* Au₂SnTe₃ [C2/m]: r2SCAN+rVV10 resistivity–mean free path product along the worst axis 79.5 ×10⁻¹⁶ Ω m²
* W9CoAl3C3 [P63/mmc]: r2SCAN resistivity–mean free path product along the worst axis 21.0 ×10⁻¹⁶ Ω m²
* Sc₂ZrSn [P4/mmm]: r2SCAN resistivity–mean free path product along the worst axis 16.9 ×10⁻¹⁶ Ω m², current spin polarization -17 %
* Ni2RuZn [P4/mmm]: r2SCAN resistivity–mean free path product along the worst axis 22.2 ×10⁻¹⁶ Ω m²
* MnFePd4 [Cmmm]: r2SCAN resistivity–mean free path product along the worst axis 54.9 ×10⁻¹⁶ Ω m²
* SrMg₆Sn₂ [P4/mmm]: r2SCAN resistivity–mean free path product along the worst axis 20.9 ×10⁻¹⁶ Ω m²
* TiNiPdZn [I-4m2]: r2SCAN resistivity–mean free path product along the worst axis 51.7 ×10⁻¹⁶ Ω m²
* Ti₅Sn₃P [P6₃/mcm]: r2SCAN resistivity–mean free path product along the worst axis 30.0 ×10⁻¹⁶ Ω m²
* Ba₃Pd₄In₂ [C2/m]: r2SCAN resistivity–mean free path product along the worst axis 50.3 ×10⁻¹⁶ Ω m²
* Rh2AuSi4 [R-3m]: r2SCAN resistivity–mean free path product along the worst axis 21.5 ×10⁻¹⁶ Ω m²
* PdPt3Te8 [C2/m]: r2SCAN+rVV10 resistivity–mean free path product along the worst axis 23.1 ×10⁻¹⁶ Ω m²
* Y₃Ir₂Si₃ [Cmcm]: r2SCAN resistivity–mean free path product along the worst axis 43.0 ×10⁻¹⁶ Ω m²